Compound & Symmetry & System & Functional & Remark & Result \\
\hline
tetragonal magnesium zinc oxide (MgZn4O5) & I4/mmm & Cu_Zn center (site 2 of 2), 1 of 20 replaced & PET-OMat-S+D3(BJ) (machine-learned potential) & - & substitution energy 2.16 eV \\
1T-TiSe2 & P-3m1 & sheet, 1 layer & SevenNet-l3i5 (machine-learned potential) & doubtful: it includes the strain energy of another functional's geometry & E_form -1.12 eV atom⁻¹ \\
orthorhombic chromium(III) tantalate & Cmmm & - & PBE & - & lattice parameter a 6.519 angstrom; cell parameter along the b axis 6.640 angstrom; c lattice constant 3.074 angstrom; mass density 7.411 g/cm³; mean NN distance 1.996 angstrom; shortest interatomic distance d_min 1.985 angstrom \\
orthorhombic hafnium zirconium nitride (Hf3ZrN4) & Imm2 & - & PBEsol & - & density of states within about 0.4 eV of the Fermi energy 0.239 states/eV per atom \\